Simulation summary

According to transition-state theory on RPBE//r2SCAN+rVV10, the etch step (*O)3Si(CH3) + HF(g) + NH3(g) → (*O)3SiF + CH4(g) + NH3(g) (HF replacing CH3, with NH3 as the proton's relay) on amorphous SiO₂ slab with 4.1 Si-bound CH₃ groups per nm² of surface (at the Si that starts bonded to O at 1.62, O at 1.64, O at 1.67 and C at 1.85 Å, whose 1.85 Å bond breaks, 1.45 nm² cell) (remark: r2SCAN+rVV10 missed its lab check on barriers; a lower path may exist; may include the release of crowding strain; one patch of a glass that a learned potential made; one site of one small amorphous model) has a common logarithm of the rate coefficient in s⁻¹ for crossing the barrier from the adsorbed state at 25 °C of -28.3, a common logarithm of the rate coefficient in s⁻¹ for crossing the barrier from the adsorbed state at 250 °C of -11.4 and a common logarithm of the rate coefficient in s⁻¹ for crossing the barrier from the adsorbed state at 600 °C of -2.4.
According to transition-state theory on ωB97M-V//r2SCAN+rVV10, the reaction O-H* + O-Hf(NEtMe)3* → (O)2Hf(NEtMe)2* + HNEtMe (later ligand exchange; following O-H* + Hf(NEtMe)4 → O-Hf(NEtMe)3* + HNEtMe; the grafted Hf is bonded to two O and one OH of the surface) on OH-covered a-HfO₂ with 6.7 OH nm⁻² (1.19 nm² cell) (remark: r2SCAN+rVV10 missed its lab check on barriers; one patch of a glass that a learned potential made; the products lie above the transition state) has a log10(k/s⁻¹) from the start of the reaction path at 100 °C of 7.3, a log10(k/s⁻¹) from the start of the reaction path at 200 °C of 8.3, a log10(k/s⁻¹) from the start of the reaction path at 300 °C of 9.0 and a log10(k/s⁻¹) from the start of the reaction path at 400 °C of 9.4.